{"compound": "the reaction Ru(C2H5)Cp(CO)2* → Ru(C2H4)Cp(CO)2* + H* on Ru(0001) precovered with 3.1 C2H5 per nm²", "system": "1.59 nm² cell", "method": "r2SCAN+rVV10//rev-vdW-DF2", "remark": "the same calculation in rev-vdW-DF2 missed its lab check on clean surfaces' barriers; the barrier may be too high, as the path starts above the reactants' lowest state; any barrier to entering the layer is left out", "transition-state energy relative to the gas-phase reactant [eV]": -2.06}
{"compound": "the reaction Ir(CH2CHCHCH2)(Cp)* → Ir(CH2CHCHCH2)* + (Cp)* on Ir(111) precovered with 1.9 (Cp) per nm²", "system": "1.61 nm² cell", "method": "r2SCAN+rVV10//rev-vdW-DF2", "remark": "the same calculation in rev-vdW-DF2 missed its lab check on clean surfaces' barriers; the layer has a lower arrangement that the search missed; any barrier to entering the layer is left out; DFT didn't follow the whole path", "transition-state energy relative to the gas-phase reactant [eV]": -0.03}
{"compound": "surface reaction N2H4(ads) → NH2NH(ads) + H(ads) on Cp-covered Rh(111) (1.3 Cp nm⁻²)", "system": "slab area 1.57 × 10⁻¹⁴ cm² per cell", "method": "optB88-vdW//rev-vdW-DF2", "remark": "the same calculation in rev-vdW-DF2 missed its lab check on clean surfaces' barriers; any barrier to entering the layer is left out", "transition-state energy relative to the gas-phase reactant [eV]": -0.50}
{"compound": "dissociation of adsorbed CH3OH to adsorbed CH3O and H on Mo(321) with 1.8 preadsorbed acetylacetonate ligands per nm²", "system": "1.67 nm² cell, acac: acetylacetonate", "method": "optB88-vdW//rev-vdW-DF2", "remark": "the same calculation in rev-vdW-DF2 missed its lab check on clean surfaces' barriers; the layer has a lower arrangement that the search missed; any barrier to entering the layer is left out", "transition-state energy relative to the gas-phase reactant [eV]": -0.59}